Computed values

We ran r2SCAN on InYAl₂N₄ (space group Cm) and found that its mean electron mass is 0.24 electron masses.
We ran revPBE on MoFe₂Al (space group Fm3̄m) and found that its density of states within about 0.2 eV of the Fermi level is 0.917 states/eV per atom, its mean Fermi velocity is 1.759 10⁵ m/s, its spin polarisation near the Fermi level is 85.23 % and its largest spin moment on one atom is 0.499 μB.
We ran r2SCAN on ZrSi₂O₆ (space group C222) (+1.2% biaxial strain in the (001) plane) (remark: doubtful) and found that its hole mass (harmonic mean over directions) is 1.938 m_e.
When CoIrAl2 (space group P4/mmm) is calculated with PBE, the density is 9.963 g/cm³, the mean distance to the nearest neighbour is 2.522 Å, the lattice constant a is 2.950 Å, the lattice constant c is 5.843 Å and the mean distance from the Ir site to its 14 nearest neighbours is 2.745 Å.
We ran r2SCAN on Ba₂RuTaO₆ (space group Fm3̄m) and found that its density of states within about 0.2 eV of the Fermi level is 0.322 states/eV per atom, its spin polarisation near the Fermi level is -99.82 % and its largest spin moment on one atom is 0.770 μB.
We ran PBEsol on L12 CoPd₃ (on the lattice of Pd3Ir) (remark: doubtful) and found that its density of states within about 0.2 eV of the Fermi level is 1.659 states/eV per atom and its mean Fermi velocity is 2.181 10⁵ m/s.
When TiSiC₂ (space group P3m1) (-1% uniaxial strain along [0001]) is calculated with PBEsol, the theoretical smallest direct gap is 1.047 eV.
We ran MACE-MPA-0 (machine-learned potential) on Cs₂AuInBr₆ (space group Pmn2₁) and found that its energy of formation is -1.20 eV per atom.
When a sheet of GeSSe is calculated with PBEsol (remark: without LO-TO splitting), the top optical phonon is 363 cm⁻¹.
We ran PBEsol on AlCNi3 (space group Pm-3m) and found that its energy of formation is -0.24 eV per atom.
When SnSiGe₂ (space group P3m1) (P3m1 order with 33% unlike pairs) is calculated with rSCAN (remark: doubtful: it includes the strain energy of another functional's geometry), the energy relative to the P3m1 order with 17% unlike pairs is 0.298 meV/atom.
When tungsten diarsenide (space group C2/m) (-1.6% biaxial strain in the (010) plane) is calculated with PET-OMat-S (machine-learned potential), the energy relative to the unstrained cell is 7.783 meV/atom and the mean in-plane stress, positive in tension is -4.568 GPa.
When HfZr2Ni3Al3 (space group Amm2) (+3% biaxial strain in the (001) plane) is calculated with PBE, the density of states within about 0.2 eV of the Fermi level is 0.543 states/eV per atom, the energy relative to the unstrained cell is 17.99 meV/atom and the mean in-plane stress, positive in tension is 5.957 GPa.
When Na2Nb2O3Te3 (space group R3m) is calculated with r²SCAN+D3(BJ) (remark: doubtful), the density of states within about 0.2 eV of the Fermi level is 0.357 states/eV per atom.
We ran LDA on Li2TlPb (space group Fm-3m) (remark: doubtful) and found that its density of states within about 0.2 eV of the Fermi level is 0.496 states/eV per atom and its mean Fermi velocity is 9.820 10⁵ m/s.
We ran LDA on kappa-carbide Co₃AlC (remark: doubtful: it includes the strain energy of another functional's geometry) and found that its energy of formation is -0.32 eV per atom.